Computed values

Al1 La5 Sn2 (space group I4/mcm)
functional: r2SCAN
density of states at the Fermi energy: 0.73 per eV per atom

Cs2 Sb2 Sn1 (space group Ibam)
functional: r2SCAN+rVV10 shifted to the HSE06 gap
calculated energy difference ΔE (absorption onset minus band gap): 0.27 eV
threshold energy for direct absorption of 10 per micrometer: 1.73 eV
absorption coefficient at 589 nm from direct transitions: 5.8 per μm
theoretical maximum power conversion efficiency of a 0.5 μm thick solar cell from direct absorption: 25.1 %

Ga7 In1 Sn2 (space group Cmmm)
functional: r2SCAN
imaginary dielectric function ε2 (interband only) at 0.5 eV: 196
imaginary dielectric function ε2 (interband only) at 0.75 eV: 128
imaginary dielectric function ε2 (interband only) at 1 eV: 82
imaginary dielectric function ε2 (interband only) at 1.25 eV: 55
imaginary dielectric function ε2 (interband only) at 1.5 eV: 46
imaginary dielectric function ε2 (interband only) at 2 eV: 24

NaLaOsO6 (space group P312)
functional: r2SCAN shifted to the HSE06 gap
long-wavelength refractive index: 2.50
high-frequency dielectric constant: 6.27
real refractive index (589 nm): 2.92
zero-frequency electronic birefringence Δn(0): 0.114
optical birefringence at 589 nm: 0.315
threshold energy for direct absorption of 1 per micrometer: 2.34 eV